First-principles data

Y4Co3Ga16 in P4/mmm / r2SCAN / rigidity modulus: 66 GPa / modulus of elasticity in tension: 161 GPa
Sc5O6 in C2/m / r2SCAN / rigidity modulus: 106 GPa / modulus of elasticity in tension: 264 GPa